Relaxed structures from a DFT study of SiH3N(CH3)2 adsorbed on Si-terminated TaSi2(10-12) precovered with 7.9 CH3 per nm²

They can include metastable forms and reference structures, such as a clean host or a free molecule. Learned potentials proposed many of the starting structures, and made any amorphous part.

A slab (C14H45NSi61Ta27), relaxed in rev-vdW-DF2 with the first 45 atoms held:
148
Lattice="14.3049 0 0 -4.6427 10.6756 0 0 0 27.5" pbc="T T F"
Si 10.787 1.638 6
Si 6.519 2.264 6.038
Si -0.298 5.197 6
Si 9.74 5.822 6.038
Si 2.923 8.755 6
Si -1.344 9.381 6.038
Si 13.721 0.529 6.488
Si 2.636 4.087 6.488
Si 5.857 7.646 6.488
Ta 8.317 0.564 6.88
Si 4.068 1.101 6.86
Ta 11.538 4.123 6.88
Si 7.289 4.66 6.86
Ta 0.454 7.681 6.88
Si 10.509 8.218 6.86
Ta 0.257 3.004 7.31
Ta 3.478 6.563 7.31
Ta 6.698 10.121 7.31
Ta 1.67 0.107 7.74
Ta 4.891 3.665 7.74
Ta 8.112 7.224 7.74
Si 9.069 3.049 7.759
Si -2.015 6.607 7.759
Si 1.205 10.166 7.759
Si 12.182 1.921 8.132
Si 1.098 5.48 8.132
Si 4.319 9.038 8.132
Si 6.761 2.045 8.581
Si 2.493 2.671 8.62
Si 9.981 5.604 8.581
Si 5.714 6.229 8.62
Si -1.103 9.162 8.581
Si 8.935 9.788 8.62
Si 9.695 0.936 9.069
Si -1.389 4.494 9.069
Si 1.831 8.053 9.069
Si 0.042 1.508 9.442
Si 3.263 5.067 9.442
Si 6.483 8.625 9.442
Ta 4.291 0.971 9.461
Ta 7.512 4.53 9.461
Ta 10.733 8.088 9.461
Ta 10.536 3.411 9.891
Ta -0.548 6.97 9.891
Ta 2.672 10.528 9.891
Si 5.068 3.479 10.305
Ta 0.876 4.092 10.276
Si 8.274 7.017 10.315
Ta 4.065 7.619 10.252
Si -2.834 10.553 10.298
Ta 11.968 0.531 10.395
Si 8.146 2.328 10.668
Si 11.406 5.869 10.713
Si 0.314 9.411 10.69
Si 12.812 3.124 11.097
Si 1.682 6.645 11.136
Si 2.712 2.485 11.238
Si 5.917 6.03 11.245
Si 4.941 10.209 11.169
Si 9.087 9.603 11.413
Si 5.671 1.4 11.729
Si 8.858 4.937 11.792
Ta 3.49 4.977 11.943
Si -2.229 8.465 11.913
Ta 0.346 1.471 11.956
Ta 6.663 8.458 11.981
Si 10.275 1.87 12.056
Si -0.712 5.512 12.215
Si 2.516 9.002 12.211
Ta 3.321 0.249 12.293
Ta 6.531 3.805 12.394
Ta 9.741 7.31 12.397
Ta 7.924 0.84 12.767
Si 1.155 4.019 12.841
Ta 11.21 4.322 12.79
Si 4.268 7.342 12.83
Ta 0.117 8.005 12.911
Si 12.339 1.202 13.15
Si 4.133 2.787 13.234
Si -3.634 10.009 13.308
Si 7.405 6.412 13.4
Si 8.851 3.126 13.539
Si 0.943 10.39 13.509
Si 2.003 6.335 13.726
Si -2.266 6.679 13.748
Si 4.764 9.538 13.726
Si -0.873 3.271 13.887
H 6.034 4.221 14.405
C 6.448 5.257 14.641
H 9.594 7.679 14.567
C 12.012 0.379 14.847
C 8.704 7.03 14.775
H 7.414 9.957 14.76
H 7.574 0.9 14.863
H 10.83 4.353 14.881
H 5.529 5.787 14.946
C 6.498 0.522 14.989
C 3.564 2.396 15.041
C 9.89 3.716 15.033
H 11.023 0.65 15.245
H 2.523 2.736 15.152
C 0.27 8.164 15.237
C -3.63 9.952 15.225
H 3.604 1.327 15.303
H 8.031 7.712 15.322
H 5.957 1.393 15.378
H 7.094 5.081 15.512
C 2.431 5.899 15.545
H 9.054 6.244 15.452
H 0.942 0.315 15.58
H 12.788 0.698 15.558
H 10.248 2.826 15.571
H 3.266 5.185 15.557
H 1.247 8.514 15.604
H -0.483 8.881 15.608
C 4.72 9.103 15.612
H -2.661 9.551 15.559
H 9.285 4.328 15.718
C -2.353 6.656 15.669
H 0.086 7.212 15.749
H 9.871 9.367 15.696
H 4.188 2.95 15.762
C -0.541 3.168 15.772
H 1.969 10.442 15.78
H 5.468 8.331 15.857
H 3.726 8.712 15.879
H 0.219 2.413 16.025
H -1.599 5.94 16.03
H 10.97 6.295 15.997
H -0.172 4.144 16.122
H 1.574 5.442 16.063
H 2.723 6.796 16.111
H -2.157 7.618 16.155
H 4.914 9.991 16.233
H 12.841 2.939 16.327
H 6.052 3.233 17.227
H 8.314 2.276 17.41
H 6.121 5.777 17.761
H 7.535 6.863 17.751
Si 7.319 3.211 18.013
N 7.992 4.813 17.954
H 9.779 5.932 18.053
H 9.986 4.172 18.222
C 7.112 5.95 18.207
C 9.335 5.019 18.485
H 6.974 6.15 19.289
H 7.002 2.723 19.398
H 9.345 5.133 19.588

A slab (C14H45NSi61Ta27), relaxed in rev-vdW-DF2 with the first 45 atoms held:
148
Lattice="14.3049 0 0 -4.6427 10.6756 0 0 0 27.5" pbc="T T F"
Si 10.787 1.638 6
Si 6.519 2.264 6.038
Si -0.298 5.197 6
Si 9.74 5.822 6.038
Si 2.923 8.755 6
Si -1.344 9.381 6.038
Si 13.721 0.529 6.488
Si 2.636 4.087 6.488
Si 5.857 7.646 6.488
Ta 8.317 0.564 6.88
Si 4.068 1.101 6.86
Ta 11.538 4.123 6.88
Si 7.289 4.66 6.86
Ta 0.454 7.681 6.88
Si 10.509 8.218 6.86
Ta 0.257 3.004 7.31
Ta 3.478 6.563 7.31
Ta 6.698 10.121 7.31
Ta 1.67 0.107 7.74
Ta 4.891 3.665 7.74
Ta 8.112 7.224 7.74
Si 9.069 3.049 7.759
Si -2.015 6.607 7.759
Si 1.205 10.166 7.759
Si 12.182 1.921 8.132
Si 1.098 5.48 8.132
Si 4.319 9.038 8.132
Si 6.761 2.045 8.581
Si 2.493 2.671 8.62
Si 9.981 5.604 8.581
Si 5.714 6.229 8.62
Si -1.103 9.162 8.581
Si 8.935 9.788 8.62
Si 9.695 0.936 9.069
Si -1.389 4.494 9.069
Si 1.831 8.053 9.069
Si 0.042 1.508 9.442
Si 3.263 5.067 9.442
Si 6.483 8.625 9.442
Ta 4.291 0.971 9.461
Ta 7.512 4.53 9.461
Ta 10.733 8.088 9.461
Ta 10.536 3.411 9.891
Ta -0.548 6.97 9.891
Ta 2.672 10.528 9.891
Si 5.056 3.453 10.3
Ta 0.876 4.094 10.273
Si 8.301 7.019 10.328
Ta 4.073 7.627 10.262
Si -2.829 10.543 10.332
Ta 11.973 0.53 10.399
Si 8.143 2.332 10.664
Si 11.403 5.882 10.725
Si 0.294 9.414 10.697
Si 12.809 3.137 11.102
Si 1.685 6.649 11.139
Si 2.704 2.468 11.214
Si 5.893 6.006 11.203
Si 4.939 10.225 11.166
Si 9.091 9.589 11.451
Si 5.664 1.388 11.723
Si 8.877 4.919 11.791
Ta 0.318 1.474 11.946
Ta 3.476 4.967 11.949
Si 10.273 1.876 12.049
Si -2.262 8.478 11.997
Ta 6.641 8.482 11.969
Si -0.712 5.518 12.215
Si 2.523 8.998 12.202
Ta 3.332 0.271 12.361
Ta 6.531 3.796 12.384
Ta 9.701 7.3 12.543
Ta 7.923 0.85 12.756
Si 1.147 4.001 12.833
Ta 11.207 4.324 12.795
Si 4.272 7.332 12.843
Ta 0.124 8.007 12.914
Si 12.321 1.203 13.149
Si 4.159 2.795 13.171
Si 7.276 6.309 13.168
Si -3.647 10.062 13.365
Si 8.857 3.122 13.543
Si 0.989 10.368 13.501
Si 1.984 6.311 13.729
Si 4.743 9.537 13.72
Si -2.238 6.645 13.787
Si -0.874 3.258 13.885
H 6.232 4.236 14.512
H 3.167 0.784 14.569
C 3.418 1.88 14.688
C 6.561 5.32 14.654
C 11.937 0.417 14.849
H 7.603 0.924 14.832
C 9.245 7.396 14.825
H 7.365 9.995 14.807
H 10.862 4.295 14.881
C 6.547 0.493 14.974
H 2.469 2.364 14.966
C 9.873 3.742 15.041
H 5.639 5.816 14.998
H 8.375 8.037 15.047
H 10.925 0.684 15.186
C 0.303 8.204 15.243
H 9.018 6.409 15.257
C -3.66 10.108 15.278
H 5.996 1.331 15.42
H 10.075 7.782 15.419
H 4.124 1.905 15.532
H 3.194 5.067 15.524
H 7.287 5.265 15.477
C 2.419 5.848 15.54
H 1.202 0.467 15.576
H 12.668 0.776 15.587
H 10.163 2.869 15.646
H 1.284 8.557 15.597
H -0.451 8.917 15.622
C 4.721 9.108 15.607
H 9.304 4.444 15.666
C -2.192 6.515 15.702
H -2.871 9.46 15.691
H 9.686 9.815 15.72
H 2.081 10.398 15.738
C -0.527 3.131 15.766
H 0.135 7.255 15.762
H 5.535 8.408 15.853
H 3.765 8.63 15.871
H 0.131 2.284 16.007
H -1.341 5.874 15.97
H -0.029 4.051 16.108
H 1.541 5.465 16.082
H 11.195 6.04 16.072
H 2.8 6.717 16.097
H -2.064 7.472 16.225
H 4.835 10.01 16.228
H 12.844 3.022 16.339
H 3.35 3.148 17.446
H 7.294 3.768 17.377
H 3.745 0.737 17.603
H 4.713 4.278 17.633
H 7.692 1.361 17.683
N 5.222 2.234 17.796
H 5.379 0.134 17.968
C 4.284 3.334 18.004
Si 6.899 2.543 18.131
C 4.663 0.941 18.182
H 4.013 3.471 19.07
H 4.397 0.894 19.258
H 7.196 2.781 19.585

A slab (C14H45NSi61Ta27), relaxed in rev-vdW-DF2 with the first 45 atoms held:
148
Lattice="14.3049 0 0 -4.6427 10.6756 0 0 0 27.5" pbc="T T F"
Si 10.787 1.638 6
Si 6.519 2.264 6.038
Si -0.298 5.197 6
Si 9.74 5.822 6.038
Si 2.923 8.755 6
Si -1.344 9.381 6.038
Si 13.721 0.529 6.488
Si 2.636 4.087 6.488
Si 5.857 7.646 6.488
Ta 8.317 0.564 6.88
Si 4.068 1.101 6.86
Ta 11.538 4.123 6.88
Si 7.289 4.66 6.86
Ta 0.454 7.681 6.88
Si 10.509 8.218 6.86
Ta 0.257 3.004 7.31
Ta 3.478 6.563 7.31
Ta 6.698 10.121 7.31
Ta 1.67 0.107 7.74
Ta 4.891 3.665 7.74
Ta 8.112 7.224 7.74
Si 9.069 3.049 7.759
Si -2.015 6.607 7.759
Si 1.205 10.166 7.759
Si 12.182 1.921 8.132
Si 1.098 5.48 8.132
Si 4.319 9.038 8.132
Si 6.761 2.045 8.581
Si 2.493 2.671 8.62
Si 9.981 5.604 8.581
Si 5.714 6.229 8.62
Si -1.103 9.162 8.581
Si 8.935 9.788 8.62
Si 9.695 0.936 9.069
Si -1.389 4.494 9.069
Si 1.831 8.053 9.069
Si 0.042 1.508 9.442
Si 3.263 5.067 9.442
Si 6.483 8.625 9.442
Ta 4.291 0.971 9.461
Ta 7.512 4.53 9.461
Ta 10.733 8.088 9.461
Ta 10.536 3.411 9.891
Ta -0.548 6.97 9.891
Ta 2.672 10.528 9.891
Si 5.08 3.444 10.336
Ta 0.879 4.083 10.274
Si 8.282 7.009 10.33
Ta 4.081 7.621 10.258
Si -2.805 10.578 10.335
Ta 11.969 0.517 10.395
Si 8.14 2.331 10.683
Si 11.384 5.858 10.716
Si 0.294 9.443 10.67
Si 12.804 3.129 11.107
Si 1.702 6.636 11.1
Si 4.938 10.213 11.191
Si 2.733 2.449 11.282
Si 5.908 5.987 11.251
Si 9.093 9.604 11.459
Si 5.614 1.308 11.76
Si 8.902 4.934 11.806
Si -2.307 8.504 11.844
Ta 0.337 1.47 11.933
Ta 3.497 4.987 11.943
Ta 6.664 8.473 11.954
Si 10.302 1.876 12.054
Si 2.461 9.013 12.14
Si -0.672 5.436 12.16
Ta 3.347 0.198 12.492
Ta 6.596 3.698 12.473
Ta 9.667 7.309 12.548
Ta 0.06 7.946 12.696
Ta 7.9 0.882 12.83
Si 1.217 3.997 12.826
Si 4.208 7.364 12.82
Ta 11.287 4.332 12.917
Si 12.358 1.239 13.116
Si 4.163 2.865 13.305
Si 7.146 6.32 13.324
Si -3.7 10.069 13.387
Si -2.221 6.733 13.499
Si 9.053 3.211 13.664
Si 1.902 6.364 13.71
Si 4.681 9.483 13.739
Si 1.029 10.154 13.736
Si -0.751 3.213 13.893
H 6.443 3.826 14.36
C 11.87 0.373 14.73
H 7.99 0.798 14.655
Si 6.972 2.285 14.721
H 7.384 9.962 14.651
C 3.336 0.368 14.817
C 9.469 7.21 14.831
H -0.284 7.946 14.801
H 10.805 0.55 14.911
H 5.397 6.936 14.96
C -1.265 7.405 15
H 2.509 1.044 15.07
C 3.71 3.274 15.129
H 9.165 6.188 15.095
C 6.333 6.387 15.088
H 8.674 7.874 15.197
H 4.21 0.773 15.338
H 2.62 3.238 15.259
H 4.037 4.312 15.28
C 11.304 4.386 15.261
C -4.094 10.059 15.258
H -1.513 10.076 15.289
H 10.359 7.414 15.442
H 6.069 5.412 15.508
H 9.206 9.689 15.459
H 0.62 0.414 15.624
H 12.445 0.755 15.584
N 8.466 3.005 15.625
H 10.453 4.974 15.621
C 2.113 6.167 15.615
H -1.847 8.133 15.579
H 2.182 9.071 15.616
C 1.357 9.794 15.602
C -0.265 3.036 15.736
H 11.225 3.381 15.699
H 12.196 4.842 15.711
H -0.965 6.572 15.653
C 4.76 9.167 15.656
H 0.668 2.461 15.823
H 6.942 6.948 15.813
H -3.395 9.448 15.842
H 9.489 1.164 15.906
H 6.101 2.015 15.908
H 4.168 2.643 15.898
H 7.916 5.035 15.882
H 3.172 6.202 15.911
H 4.193 8.265 15.924
H 1.702 5.213 15.972
H 5.794 9.027 15.998
H 1.584 6.984 16.128
H 0.488 9.339 16.099
H -0.089 4.032 16.171
H 4.316 10.002 16.21
H 1.659 10.666 16.197
H -1.04 2.549 16.345
C 9.131 2.008 16.493
C 8.165 4.168 16.485
H 9.979 2.47 17.016
H 7.309 3.931 17.144
H 9.035 4.412 17.109
H 8.41 1.637 17.245

A slab (C14H45NSi61Ta27), relaxed in rev-vdW-DF2 with the first 45 atoms held:
148
Lattice="14.3049 0 0 -4.6427 10.6756 0 0 0 27.5" pbc="T T F"
Si 10.787 1.638 6
Si 6.519 2.264 6.038
Si -0.298 5.197 6
Si 9.74 5.822 6.038
Si 2.923 8.755 6
Si -1.344 9.381 6.038
Si 13.721 0.529 6.488
Si 2.636 4.087 6.488
Si 5.857 7.646 6.488
Ta 8.317 0.564 6.88
Si 4.068 1.101 6.86
Ta 11.538 4.123 6.88
Si 7.289 4.66 6.86
Ta 0.454 7.681 6.88
Si 10.509 8.218 6.86
Ta 0.257 3.004 7.31
Ta 3.478 6.563 7.31
Ta 6.698 10.121 7.31
Ta 1.67 0.107 7.74
Ta 4.891 3.665 7.74
Ta 8.112 7.224 7.74
Si 9.069 3.049 7.759
Si -2.015 6.607 7.759
Si 1.205 10.166 7.759
Si 12.182 1.921 8.132
Si 1.098 5.48 8.132
Si 4.319 9.038 8.132
Si 6.761 2.045 8.581
Si 2.493 2.671 8.62
Si 9.981 5.604 8.581
Si 5.714 6.229 8.62
Si -1.103 9.162 8.581
Si 8.935 9.788 8.62
Si 9.695 0.936 9.069
Si -1.389 4.494 9.069
Si 1.831 8.053 9.069
Si 0.042 1.508 9.442
Si 3.263 5.067 9.442
Si 6.483 8.625 9.442
Ta 4.291 0.971 9.461
Ta 7.512 4.53 9.461
Ta 10.733 8.088 9.461
Ta 10.536 3.411 9.891
Ta -0.548 6.97 9.891
Ta 2.672 10.528 9.891
Ta 11.942 0.512 10.296
Si 5.062 3.469 10.342
Ta 0.878 4.045 10.274
Si 8.267 7.034 10.316
Ta 4.092 7.608 10.291
Si -2.805 10.576 10.337
Si 11.405 5.877 10.624
Si 8.169 2.34 10.68
Si 0.323 9.434 10.689
Si 4.898 10.201 11.129
Si 1.686 6.64 11.233
Si 2.688 2.455 11.296
Si 12.789 3.07 11.293
Si 5.952 6.012 11.297
Si 9.141 9.587 11.275
Si 5.645 1.334 11.705
Si 8.853 4.96 11.664
Si -2.198 8.484 11.758
Ta 6.697 8.551 11.937
Ta 3.529 4.973 11.953
Ta 0.296 1.38 12.096
Si 10.353 1.927 12.109
Si -0.787 5.513 12.122
Si 2.494 9.051 12.235
Ta 3.388 0.169 12.387
Ta 9.791 7.317 12.384
Ta 6.602 3.73 12.512
Ta 11.1 4.514 12.721
Ta 7.91 0.94 12.811
Si 4.411 7.617 12.847
Ta 0.089 7.984 12.841
Si 11.933 0.304 12.919
Si 1.181 4.424 12.858
Si 4.201 2.778 13.258
Si 7.433 6.403 13.314
Si -3.624 9.874 13.377
Si 9.032 3.358 13.565
Si -2.224 6.737 13.673
Si 5.033 9.836 13.722
Si 1.04 10.3 13.74
H 3.254 5.443 13.965
C 3.98 6.303 14.172
Si 0.848 2.641 14.265
H -1.544 4.121 14.25
H 6.451 3.944 14.406
H 9.416 7.663 14.386
Si 12.987 1.66 14.488
H 3.276 0.254 14.579
H 4.883 5.871 14.611
C 9.625 8.773 14.571
H 8.035 0.907 14.657
H 11.099 3.422 14.664
H 8.619 9.189 14.705
C -2.23 10.234 14.737
Si 7.119 2.381 14.767
C 12.203 3.365 14.848
C 0.684 7.259 14.887
H 0.595 6.164 14.994
H 3.394 6.813 14.951
C 3.951 2.606 15.147
H 1.725 7.53 15.116
C 7.157 6.781 15.197
H -1.8 9.338 15.198
H 6.847 7.83 15.25
H 10.008 1.355 15.437
H 2.945 2.263 15.393
H 1.797 0.106 15.471
N 8.721 3.053 15.512
H 10.148 8.717 15.537
H 4.62 1.854 15.576
C -2.292 6.676 15.606
C 4.993 9.429 15.618
H 4.134 3.569 15.652
H 6.4 6.175 15.713
H 8.105 6.699 15.745
H 0.08 7.703 15.693
C 1.132 10.153 15.666
H 4.855 8.355 15.798
H 12.322 3.691 15.893
H 11.024 6.295 15.902
H 1.93 9.432 15.896
H -1.522 5.981 15.967
H 6.42 2.229 16.077
C 1.005 3.151 16.115
H 7.692 4.782 16.136
H -2.12 7.638 16.108
H 5.916 9.732 16.135
H 0.197 9.76 16.086
H 4.151 9.961 16.081
H 6.017 0.409 16.187
C 13.101 0.781 16.186
C 9.584 2.047 16.173
H 1.787 3.915 16.213
H 12.272 0.074 16.334
H 14.036 0.22 16.316
C 8.538 4.173 16.446
H 0.059 3.597 16.454
H 9.445 4.799 16.488
H 10.401 2.559 16.701
H 1.245 2.308 16.78
H 8.996 1.474 16.913
H 13.048 1.535 16.986
H 8.33 3.776 17.454

A slab (C14H45NSi61Ta27), relaxed in rev-vdW-DF2 with the first 45 atoms held:
148
Lattice="14.3049 0 0 -4.6427 10.6756 0 0 0 27.5" pbc="T T F"
Si 10.787 1.638 6
Si 6.519 2.264 6.038
Si -0.298 5.197 6
Si 9.74 5.822 6.038
Si 2.923 8.755 6
Si -1.344 9.381 6.038
Si 13.721 0.529 6.488
Si 2.636 4.087 6.488
Si 5.857 7.646 6.488
Ta 8.317 0.564 6.88
Si 4.068 1.101 6.86
Ta 11.538 4.123 6.88
Si 7.289 4.66 6.86
Ta 0.454 7.681 6.88
Si 10.509 8.218 6.86
Ta 0.257 3.004 7.31
Ta 3.478 6.563 7.31
Ta 6.698 10.121 7.31
Ta 1.67 0.107 7.74
Ta 4.891 3.665 7.74
Ta 8.112 7.224 7.74
Si 9.069 3.049 7.759
Si -2.015 6.607 7.759
Si 1.205 10.166 7.759
Si 12.182 1.921 8.132
Si 1.098 5.48 8.132
Si 4.319 9.038 8.132
Si 6.761 2.045 8.581
Si 2.493 2.671 8.62
Si 9.981 5.604 8.581
Si 5.714 6.229 8.62
Si -1.103 9.162 8.581
Si 8.935 9.788 8.62
Si 9.695 0.936 9.069
Si -1.389 4.494 9.069
Si 1.831 8.053 9.069
Si 0.042 1.508 9.442
Si 3.263 5.067 9.442
Si 6.483 8.625 9.442
Ta 4.291 0.971 9.461
Ta 7.512 4.53 9.461
Ta 10.733 8.088 9.461
Ta 10.536 3.411 9.891
Ta -0.548 6.97 9.891
Ta 2.672 10.528 9.891
Si 5.058 3.465 10.3
Ta 0.877 4.095 10.277
Si 8.3 7.019 10.328
Ta 4.073 7.628 10.262
Si -2.838 10.542 10.306
Ta 11.971 0.526 10.4
Si 8.144 2.327 10.664
Si 11.404 5.879 10.722
Si 0.309 9.41 10.691
Si 12.815 3.13 11.1
Si 1.683 6.648 11.14
Si 2.709 2.485 11.245
Si 5.896 6.011 11.199
Si 4.931 10.225 11.172
Si 9.088 9.584 11.448
Si 5.664 1.394 11.722
Si 8.879 4.922 11.787
Ta 3.487 4.975 11.944
Ta 0.341 1.472 11.953
Si -2.263 8.459 11.977
Ta 6.639 8.485 11.973
Si 10.276 1.873 12.053
Si -0.712 5.52 12.212
Si 2.511 9.01 12.217
Ta 3.322 0.25 12.296
Ta 6.529 3.801 12.374
Ta 9.701 7.301 12.545
Ta 7.914 0.855 12.766
Si 1.15 4.014 12.843
Ta 11.209 4.324 12.79
Si 4.27 7.342 12.842
Ta 0.119 8.014 12.913
Si 12.334 1.163 13.136
Si 4.146 2.797 13.237
Si 7.277 6.307 13.165
Si -3.621 10.041 13.343
Si 8.86 3.129 13.536
Si 0.94 10.399 13.512
Si 1.997 6.331 13.729
Si 4.732 9.546 13.726
Si -2.236 6.642 13.784
Si -0.878 3.238 13.877
H 6.23 4.213 14.475
C 6.564 5.295 14.633
C 11.974 0.37 14.839
C 9.253 7.426 14.829
H 7.367 9.946 14.788
H 7.574 0.93 14.853
H 10.861 4.317 14.866
C 6.498 0.548 14.983
C 9.874 3.759 15.028
H 5.641 5.785 14.981
H 8.397 8.091 15.036
C 3.591 2.427 15.051
H 10.981 0.665 15.211
H 2.545 2.749 15.162
C 0.297 8.205 15.238
C -3.501 10.102 15.25
H 3.657 1.366 15.335
H 8.994 6.449 15.271
H 5.957 1.419 15.37
H 10.089 7.801 15.424
H 1.446 0.45 15.512
H 7.288 5.221 15.458
C 2.429 5.901 15.548
H 12.738 0.701 15.556
H 10.168 2.889 15.636
H 9.296 4.459 15.648
H 3.286 5.212 15.561
H 1.27 8.579 15.59
H -0.47 8.903 15.617
C 4.71 9.116 15.611
H -2.727 9.411 15.616
C -2.184 6.498 15.698
H 4.208 3.01 15.755
C -0.532 3.09 15.757
H 0.148 7.253 15.757
H 9.86 9.873 15.761
H 1.977 10.476 15.78
H 5.502 8.389 15.852
H 3.741 8.671 15.88
H 0.139 2.249 15.986
H -1.334 5.85 15.956
H -0.049 4.012 16.115
H 1.583 5.417 16.059
H 11.202 6.019 16.058
H 2.691 6.803 16.119
H -2.054 7.446 16.234
H 4.858 10.014 16.23
H 12.839 2.958 16.326
H 6.036 3.371 17.254
H 7.324 7.084 17.453
H 8.331 2.544 17.572
H 5.961 5.946 17.621
N 7.878 5.097 17.892
H 9.606 6.304 17.857
C 6.949 6.216 18.024
Si 7.279 3.479 18.072
H 9.902 4.582 18.211
C 9.211 5.42 18.388
H 6.816 6.535 19.077
H 6.942 3.084 19.482
H 9.218 5.649 19.473
